DFT results

| Compound | Space group | Method | Result |
|---|---|---|---|
| Cd4 Cl8 Hg1 | C2/m | r2SCAN+rVV10 | energy separation ΔE to the next valence band 2.27 eV |
| Nb3 S6 Ta1 | P6_322 | r2SCAN shifted to the HSE06 gap | computed absorption onset relative to the band gap 0.37 eV; photon energy hν at the 10 per micron onset of direct absorption 1.25 eV; direct contribution to the absorption coefficient at 589 nm 31 per μm; η_max of an ideal 0.5 μm thick solar cell (direct transitions only) 16.0 % |